DFT results

a-SiO2 with 4.1 surface OH sites per nm², band of the antisymmetric Si-Cl stretch of Cl bonded to Si (one mode per cell) at the reacting site before the step O-SiHCl2* + H2O → O-SiHCl(OH)* + HCl (earlier: SiHCl3 binds at O-H and loses Cl as HCl), cell area 1.5 nm²; rev-vdW-DF2 (remark: such values missed their lab check in r2SCAN+rVV10; one small patch, and a learned potential made the glass; less sure, as it couples to atoms that were held); band position (harmonic approximation) 557 1/cm
3C-SiC (space group F-43m), antisite C on the Si sublattice, 3C polytype, charge 0, Td symmetry, local vibrational mode: the highest of 2, mostly of atoms other than the defect's C, in a phonon gap; r²SCAN (remark: its lab check passed, but had no case like this); harmonic wavenumber ν̃ 709 1/cm
gaseous SeHCl, name: chlorohydridoselenium; ωB97X-D3(BJ); ω_1 (harmonic, 3 modes in ascending order) 446 1/cm; ω_2 (harmonic, 3 modes in ascending order) 823 1/cm; ω_3 (harmonic, 3 modes in ascending order) 2478 1/cm
bare (0001)-oriented Ru, band of the up-and-down vibration of H bonded to three Ru (2 modes per cell) at the reacting site after the step H2 → H* + H* (H2 dissociates at a bond to H), cell area 1.0 nm²; rev-vdW-DF2 (remark: such values missed their lab check in r2SCAN+rVV10; the product may have lower forms); intensity-weighted band centre (harmonic) 1101 1/cm
zinc-blende ZnSe (space group F-43m), interstitial H, charge +1, C3v symmetry, local vibrational mode: the 2nd highest of 2, a bend or wag of H across its bond to Se, 2-fold degenerate; HSE06 at r2SCAN's lattice; vibrational wavenumber in the harmonic approximation using a cell with 64 sites and a single k point 383 1/cm
diamond cubic Si (space group Fd-3m), C on Si's site next to S on Si's site, charge +1, C3v symmetry, local vibrational mode: the only one, 2-fold degenerate; RPBE at r2SCAN's lattice; vibrational wavenumber in the harmonic approximation using a cell with 64 sites and a single k point 740 1/cm
fluorinated α-Al2O3(0001), with 15.3 bridging F per nm², band of the Al-F stretch of F bonded to two Al (mixed with the skeletal bend at Al bonded to three F and three O; motion of the slab's own bonds; 20 modes per cell), cell area 1.4 nm²; rev-vdW-DF2 (remark: such values missed their lab check in r2SCAN+rVV10); intensity-weighted band centre (harmonic) 635 1/cm
gaseous MnOBr⁻, sextet, anion of: bromooxomanganese; ωB97X-D3(BJ); ω_1 (harmonic, 4 modes in ascending order) 108 1/cm; ω_2 (harmonic, 4 modes in ascending order) 110 1/cm; ω_3 (harmonic, 4 modes in ascending order) 231 1/cm; ω_4 (harmonic, 4 modes in ascending order) 830 1/cm
monoclinic HfO2, C interstitial, charge +4, C1 symmetry, local vibrational mode: the 2nd highest of 4; PBEsol at r2SCAN's lattice (remark: its lab check passed, but had no case like this; the structure may be metastable in r2SCAN); harmonic wavenumber ν̃ 1009 1/cm
2H-MoS2 (space group P63/mmc), N on S's site next to Nb on Mo's site, 2H polytype, at the measured lattice, charge 0, Cs symmetry, local vibrational mode: the 2nd highest of 4; GGA-PBEsol; harmonic wavenumber ν̃ 578 1/cm
gaseous MnS2⁻, quintet, anion of: manganese disulfide; ωB97X-D3(BJ); ω_1 (harmonic, 4 modes in ascending order) 52 1/cm; ω_2 (harmonic, 4 modes in ascending order) 96 1/cm; ω_3 (harmonic, 4 modes in ascending order) 276 1/cm; ω_4 (harmonic, 4 modes in ascending order) 490 1/cm
hydroxylated MgO(111), with 13.1 bridging OH per nm², band of the Si-O stretch of O bonded to three Mg and Si (one mode per cell) at the reacting site after the step O-H* + SiMe3(NMe2) → O-SiMe3* + HNMe2, cell area 0.9 nm²; GGA-PBEsol (remark: such values missed their lab check in r2SCAN+rVV10; the product may have lower forms); band position (harmonic approximation) 948 1/cm
hydroxylated β-Ga2O3(010), with 5.8 terminal OH and 5.8 bridging OH per nm², band of the O-H stretch of hydrogen-bonded OH bonded to two Ga (the 4th highest in wavenumber of 4 such; 2 modes per cell), 1.4 nm² cell; r2SCAN+rVV10 (remark: such values missed their lab check in r2SCAN+rVV10; noisy force constants); intensity-weighted band centre (harmonic) 2932 1/cm; harmonic wavenumber after deuteration (H → D) 2143 1/cm
β-Si3N4(0001) with 6.0 NH2/nm² and 6.0 NH/nm², band of the rock of CH3 bonded to N (the 2nd highest in wavenumber of 4 such; one mode per cell) at the reacting site after the step N-H* + SiMe3(NMe2) → N-SiMe2(NMe2)* + CH4, cell area 1.5 nm²; rev-vdW-DF2 (remark: such values missed their lab check in r2SCAN+rVV10; the product may have lower forms); band position (harmonic approximation) 1130 1/cm
H-terminated Ge(100)-(2×1) (one H per dimer atom), band of the rock of CH3 bonded to N (the 3rd highest in wavenumber of 3 such; 6 modes per cell) at the reacting site after the step Ge-H* + Hf(NMe2)4 → Ge-Hf(NMe2)3* + HNMe2, cell area 1.3 nm²; r2SCAN+rVV10 (remark: the product may have lower forms); intensity-weighted band centre (harmonic) 1082 1/cm; harmonic wavenumber after deuteration (H → D) 832 1/cm
TiN(111), with a full layer of NH in the places of the next N, band of the skeletal bend at NH bonded to three Ti (mixed with the antisymmetric Ti-N stretch of NH bonded to three Ti; Ti-N stretch of NH bonded to three Ti; 21 modes per cell), cell area 0.9 nm²; GGA-PBEsol (remark: such values missed their lab check in r2SCAN+rVV10; an idealized termination; less sure, as it couples to atoms that were held); intensity-weighted band centre (harmonic) 452 1/cm
bare (110)-oriented Mo, band of the twist of CH2 bonded to C and S (mixed with the rock of CH3 bonded to C; one mode per cell) at the reacting site after the step EtSH → SEt* + H* (EtSH dissociates at a bond to H), cell area 1.1 nm²; rev-vdW-DF2 (remark: such values missed their lab check in r2SCAN+rVV10; the product may have lower forms); band position (harmonic approximation) 970 1/cm
bixbyite In2O3(111) hydroxylated to 3.4 bridging OH groups per nm², band of the bend of OH bonded to three In (the higher in wavenumber of 2 such; 3 modes per cell), cell area 1.8 nm²; GGA-PBEsol (remark: such values missed their lab check in r2SCAN+rVV10); intensity-weighted band centre (harmonic) 635 1/cm
wurtzite ZnO (space group P63mc), P on Zn's site, charge +3, C3v symmetry, local vibrational mode: the 2nd highest of 3 found about its light atoms, mainly a stretch of O-P; HSE06 at r2SCAN's lattice (remark: its lab check passed, but had no case like this; further local modes may be missing); harmonic wavenumber ν̃ 954 1/cm
cubic Y2O3 (space group Ia-3), Si on Y's site, charge +1, C2 symmetry, local vibrational mode: the 4th highest of 4; r²SCAN (remark: its lab check passed, but had no case like this); harmonic wavenumber ν̃ 723 1/cm; harmonic frequency with the defect's ²⁸Si replaced by ³⁰Si 720 1/cm
gaseous NbH2, name: niobium dihydride; ωB97X-D3(BJ); ω_1 (harmonic, 3 modes in ascending order) 606 1/cm; ω_2 (harmonic, 3 modes in ascending order) 1717 1/cm; ω_3 (harmonic, 3 modes in ascending order) 1720 1/cm
clean Si0.5Ge0.5(001)-2×1, band of the Si-H stretch of SiH bonded to two Ge and Si (one mode per cell) at the reacting site after the step GeH4(g) → GeH3* + H* (at the two atoms of one dimer (bare Si and bare Si)), cell area 2.5 nm²; GGA-PBEsol (remark: the product may have lower forms); band position (harmonic approximation) 2087 1/cm
Si0.25Ge0.75(001)(2×1) with chemisorbed H on all spectator sites, band of the antisymmetric deformation of SiH3 bonded to Si (4 modes per cell) at the reacting site after the step Si2H6(g) → SiH3* + SiH3* (at the two atoms of one dimer (bare Si and bare Si)), cell area 2.5 nm²; rev-vdW-DF2 (remark: the product may have lower forms); intensity-weighted band centre (harmonic) 903 1/cm
gaseous ZnBr2⁻, doublet, anion of: zinc dibromide; ωB97X-D3(BJ); ω_1 (harmonic, 3 modes in ascending order) 64 1/cm; ω_2 (harmonic, 3 modes in ascending order) 199 1/cm; ω_3 (harmonic, 3 modes in ascending order) 235 1/cm
gaseous SeO3⁻, doublet, anion of: selenium trioxide; ωB97X-D3(BJ); ω_1 (harmonic, 6 modes in ascending order) 347 1/cm; ω_2 (harmonic, 6 modes in ascending order) 347 1/cm; ω_3 (harmonic, 6 modes in ascending order) 374 1/cm; ω_4 (harmonic, 6 modes in ascending order) 876 1/cm; ω_5 (harmonic, 6 modes in ascending order) 893 1/cm; ω_6 (harmonic, 6 modes in ascending order) 893 1/cm
hexagonal GaN, N self-interstitial neighboring the N self-interstitial, charge +2, Cs symmetry, local vibrational mode: the 8th highest of 8 found about its light atoms, in a phonon gap; r²SCAN (remark: its lab check passed, but had no case like this; the defect has a further local mode, which wasn't calculated); harmonic wavenumber ν̃ 351 1/cm
zinc-blende InP, B at the In position, charge 0, Td symmetry, local vibrational mode: the highest of 2, 3-fold degenerate; HSE06 at r2SCAN's lattice; vibrational wavenumber in the harmonic approximation using a cell with 64 sites and a single k point 511 1/cm
HfSiO4 (space group I41/amd), interstitial H next to interstitial H, charge 0, C2 symmetry, local vibrational mode: the highest of 2, mainly a stretch of H-H; PBEsol at r2SCAN's lattice; harmonic wavenumber ν̃ 4142 1/cm
zinc-blende GaAs (space group F-43m), Be at the Ga position neighboring a H interstitial, charge 0, C3v symmetry, local vibrational mode: the 2nd highest of 4, 2-fold degenerate; HSE06 at r2SCAN's lattice; vibrational wavenumber in the harmonic approximation using a cell with 64 sites and a single k point 573 1/cm